PET-OMat-S (machine-learned potential) predicts that BaAl4 (I4/mmm) (at 1 GPa) has an atomic volume of 23.3 Å^3/atom. GGA-PBEsol gives TaNb4N5 (R-3m) (at 8 GPa) an atomic volume of 10.3 Å^3/atom.